- ordered Sn0.3Ge0.1Si0.6 [Cm], neutral V_{Si} defect (site 4 of 6), 30-atom cell, from the pure elements: GGA-PBEsol (remark: doubtful) E_form 1.24 eV
- ordered Ga0.875Al0.125Sb [Pmm2], neutral Al_{Ga} defect (site 2 of 5), 32-atom cell, from the pure elements: PET-OMat-S (machine-learned potential) E_form -0.01 eV
- Ga2AlN2P [Imm2], neutral P_{N} defect, 30-atom cell, from the pure elements: r²SCAN E_form 1.26 eV
- ordered Hf2BiAs0.5P0.5 [P-3m1], neutral V_{Hf} defect (next to 3 P), 32-atom cell, from the pure elements: LDA (remark: doubtful: it includes the strain energy of another functional's geometry) E_form 3.02 eV
- TiNi9Sb2 [P4/mmm], neutral V_{Ni} defect (site 2 of 4), 48-atom cell, from the pure elements: r²SCAN E_form 0.47 eV
- BaCoS2O8 [C2/m], neutral V_{O} defect (site 3 of 3), 36-atom cell, from the pure elements: GGA-PBEsol E_form 2.99 eV
- GeSi4C5 [C2], neutral Li interstitial, 40-atom cell, from the pure elements: BLYP (remark: doubtful: it includes the strain energy of another functional's geometry) E_form 2.77 eV
- Ti3TaWC5 [R3m], neutral V_{C} defect (site 2 of 5), 40-atom cell, from the pure elements: r²SCAN E_form 0.98 eV
- RhPd3 [Pm-3m], neutral Rh_{Pd} defect, 32-atom cell, Rh-rich: LDA (remark: doubtful: it includes the strain energy of another functional's geometry) E_form 0.27 eV
- USbTe [P4/nmm], neutral V_{Te} defect, 24-atom cell, from the pure elements: PET-OMat-S (machine-learned potential) E_form 3.30 eV
- Ag4Cu3 [R3m], neutral V_{Cu} defect (site 1 of 3), 28-atom cell, Ag-rich: MACE-MPA-0 (machine-learned potential) E_form 0.80 eV
- SrW4O12 [Im-3m], neutral H interstitial, 34-atom cell, from the pure elements: PET-MAD-S 1.6 (machine-learned potential) (remark: doubtful: the cell's symmetry or starting geometry may have kept it from a lower structure) E_form 3.18 eV
- TaW3S5Se3 [P1], neutral Se_{S} defect (site 2 of 5), 24-atom cell, from the pure elements: rVV10 E_form 0.71 eV
- Zr3RhGa5 [P31m], neutral Rh interstitial, 27-atom cell, from the pure elements: r2SCAN+rVV10 E_form 2.37 eV
- Hf5C3Sn2 [P-1], neutral Sn_{Hf} defect (site 2 of 3), 30-atom cell, from the pure elements: WC (remark: doubtful: it includes the strain energy of another functional's geometry) E_form 4.41 eV
- ordered CdS0.6Se0.4 [Immm], neutral V_{S} defect (site 2 of 2), 30-atom cell, from the pure elements: LDA (remark: doubtful: it includes the strain energy of another functional's geometry) E_form 2.22 eV